## elemental silicon, Cl–vacancy defect pair (Cl<sub>i</sub>–V<sub>Si</sub>), net spin 0 μB at charge +1 and 1 μB at charge 0
HSE06 hybrid DFT results
remark: may be a broken-symmetry spin state
mass-weighted atomic displacement between the relaxed +1 and 0 charge states: 2.91 amu^½ Å
largest atom displacement on changing charge state, +1/0: 0.40 Å

## alpha-quartz silicon dioxide (P3<sub>2</sub>21), Cu at the Si position, net spin 4 μB at charge +1 and 3 μB at charge 0
r2SCAN meta-GGA results
remark: the same atoms are lower as another defect; one charge would lose its carrier to a band
mass-weighted atomic displacement between the relaxed +1 and 0 charge states: 0.98 amu^½ Å
largest atom displacement on changing charge state, +1/0: 0.06 Å

## alpha-Al2O3 (R-3c), vacancy of Al, net spin 2 μB at charge -1 and 1 μB at charge -2, in a metastable form at charge -1
HSE06 hybrid DFT results
mass-weighted atomic displacement between the relaxed -1 and -2 charge states: 1.50 amu^½ Å
largest atom displacement on changing charge state, -1/-2: 0.16 Å

## wurtzite GaN (P63mc), interstitial Ir, net spin 1 μB at charge +2 and 0 μB at charge +1
DD-r²SCAN results
remark: one charge is never the lowest (negative U)
mass-weighted atomic displacement between the relaxed +2 and +1 charge states: 1.59 amu^½ Å
largest atom displacement on changing charge state, +2/+1: 0.12 Å

## 4H-carborundum (P6<sub>3</sub>mc), carbon divacancy (V<sub>C</sub>–V<sub>C</sub>), on the hexagonal site of C and the quasi-cubic site of C, net spin 1 μB at charge +3 and 0 μB at charge +2
HSE06 hybrid DFT results
remark: the pair isn't bound at some charges
mass-weighted atomic displacement between the relaxed +3 and +2 charge states: 4.19 amu^½ Å
largest atom displacement on changing charge state, +3/+2: 0.66 Å

## m-zirconium oxide, Co at the Zr position, net spin 4 μB at charge -1 and 3 μB at charge -2
DD-r²SCAN results
mass-weighted atomic displacement between the relaxed -1 and -2 charge states: 1.99 amu^½ Å
largest atom displacement on changing charge state, -1/-2: 0.19 Å

## monoclinic hafnium dioxide (P2<sub>1</sub>/c), Mg at the Hf position, net spin 0 μB at charge 0 and 1 μB at charge -1
HSE06 hybrid DFT results
remark: one charge is never the lowest (negative U)
mass-weighted atomic displacement between the relaxed 0 and -1 charge states: 5.76 amu^½ Å
largest atom displacement on changing charge state, 0/-1: 0.84 Å

## β-trisilicon tetranitride, Sb at the N position, on the N site with 3 Si neighbours at a mean 1.74 Å, net spin 0 μB at charge 0 and 1 μB at charge -1
HISS results
remark: it has rearranged away from the named sites; one charge is never the lowest (negative U)
mass-weighted atomic displacement between the relaxed 0 and -1 charge states: 2.40 amu^½ Å
largest atom displacement on changing charge state, 0/-1: 0.26 Å

## InGaZnO4 (P2/m), Ir on Ga's site, with its cations ordered, net spin 1 μB at charge +1 and 2 μB at charge 0
DD-r²SCAN results
mass-weighted atomic displacement between the relaxed +1 and 0 charge states: 2.35 amu^½ Å
largest atom displacement on changing charge state, +1/0: 0.22 Å